DFT results

DFT-r2SCAN predicts that TiTaSiGe (space group Pmmn) (+1.2% biaxial strain in the (100) plane) has a longest distance from Si to its first shell of neighbours of 3.006 Å and a strain normal to the (100) plane of -0.982 %.